| Crystal | Case | Theory | Remark | Result |
|---|---|---|---|---|
| 4-atom Bi cluster on single-layer hexagonal BN | lowest-energy flat-lying configuration | r²SCAN+rVV10 | - | d_min(Bi-Bi) in the cluster 2.93 Å; d_min to surface B 3.57 Å; net Bader charge of the cluster 0.07 e; cluster-projected net spin moment, Hirshfeld scheme 0.0 Bohr magnetons; adhesion energy relative to the free cluster frozen in its supported geometry (positive = bound) 0.60 eV |
| hydroxyl-covered (0001) face of alpha-Al2O3 bearing 15.3 bridged OH groups per square nanometre | Al atom (in C4H10Al; bonded to 2 C, and to 2 O of the surface) of the adsorbed product of the step O-H* + AlEt3 → O-AlEt2* + C2H6, at a coverage of 0.73/nm² | PBEsol ΔSCF on r²SCAN+rVV10 geometries | its lab check passed, but had no case like this; the product may have lower forms | Al 2p3/2 BE shift from the substrate signal -0.34 eV |
| gaseous InH2(NHtBu) | name: (tert-butylamido)dihydridoindium | binary-encounter-Bethe (BEB) theory on Hartree-Fock orbitals with an ωB97M-V threshold | not checked against measurements | σ_ion (total, electron impact, 70 eV) 17.8 Å²; σ_ion (total, electron impact, 100 eV) 17.4 Å²; σ_ion (total, electron impact, 200 eV) 14.0 Å²; σ_ion (total, electron impact, 500 eV) 8.34 Å²; σ_ion (total, electron impact, 1000 eV) 5.11 Å² |
| amorphous oxide with a metal composition of In:Ga:Zn = 4:2:3 | In atom (bonded to 6 O at 2.16 to 2.25 Å), undefected host, quenched structure no. 6 | HSE06 on r²SCAN geometries | such values missed their lab check, which had only other elements; a learned potential made the glass | ¹¹⁵In NQCC (C_Q) -150 MHz |